| compound | space group | system | theory | remark | result |
|---|---|---|---|---|---|
| nickel monosilicide (NiSi) | Pmmn, #59 | - | WC | - | electronic density of states near the Fermi level (within about 0.2 eV) 0.277 states/eV per atom; Fermi velocity averaged over the Fermi surface 5.791 10⁵ m/s |
| Nb2GaC MAX phase | P63/mmc | +1.2% biaxial strain in the (11-20) plane | PET-MAD-S 1.6 (machine-learned potential) | - | strain energy per atom 3.923 meV atom⁻¹; mean in-plane stress (negative in compression) 3.721 GPa |
| 1T-platinum ditelluride | - | strained +2.25% in shear between [1-100] and [11-20] | r2SCAN | - | electronic density of states near the Fermi level (within about 0.2 eV) 0.378 states/eV per atom; Fermi velocity averaged over the Fermi surface 5.102 10⁵ m/s; strain energy per atom 2.055 meV atom⁻¹; σ_shear 1.128 GPa |
| KF2 | R-3m, #166 | - | r2SCAN | - | lowest zone-center optical phonon frequency (negative if imaginary) 61.67 1/cm; average high-frequency dielectric constant 2.460; static refractive index n(0) averaged over directions 1.569 |
| In3SbP3As | Amm2 | on the lattice of In3GaP3As | MACE-MPA-0 (machine-learned potential) | without LO-TO splitting | highest Γ-point phonon frequency 336 1/cm |
| IrAl2 | Fm-3m, #225 | - | HSE06 | - | theoretical band gap 0.00 eV |
| Sc2TeSeH2 | P-6m2, #187 | - | PET-OMat-S (machine-learned potential) | - | lowest zone-center optical phonon frequency (negative if imaginary) 118.8 1/cm |
| VFeBi | P63/mmc | - | PBEsol | doubtful | total magnetic moment per atom 0.49 μ_B/atom |
| In5NP4 | I-4, #82 | - | PET-OMAD-S (machine-learned potential) | - | lowest zone-center optical phonon frequency (negative if imaginary) 71.03 1/cm; average κL at 300 K 31.33 W/(m·K); 300 K lattice thermal conductivity (LTC) transverse to the c axis 31.98 W/(m·K); c-axis κ_lat at 300 K 30.03 W/(m·K); mean κ_lat of the monoisotopic crystal at T = 300 K 31.48 W/(m·K) |
| Na2MnSnCl6 | R3, #146 | lattice fixed to that of Na2MnSnBr6 | HSE06 | - | total magnetic moment per atom 0.50 μ_B/atom |
| Cs2KInBr3Cl | Pm, #6 | - | PET-OMAD-S (machine-learned potential) | - | modulus of rigidity (Hill average) 6.14 GPa; Young's modulus (Voigt–Reuss–Hill average) 16.05 GPa; maximum zone-centre vibrational frequency of the computational cell 116.0 1/cm; ΔE_mix vs. P2/m Cs2KInBr4 and P2/m Cs2KInCl4 0.987 meV atom⁻¹; Poisson's ratio (Hill) 0.308; polycrystalline longitudinal sound velocity 2.446 km s⁻¹ |
| MgHfSe3 | R-3 | - | PBEsol | - | electron band mass 0.78 m_0 |
| Mg2Hg2Se3Te | P3m1, #156 | (0001) in-plane biaxial strain of -1% | evGW@r2SCAN | - | theoretical min. direct gap 0.876 eV |
| CuZn2AlS4 | I-42m | - | LDA (VWN) | - | theoretical min. direct gap 1.571 eV |
| Ga5AsSb4 | Cm, #8 | - | PET-MAD-S 1.6+D3(BJ) (machine-learned potential) | - | ΔHf -0.25 eV/atom |
| MgCu2GeTe4 | I-42m, #121 | (001) in-plane biaxial strain of +4.5% | PBEsol | without LO-TO splitting | highest Γ-point phonon frequency 229 1/cm |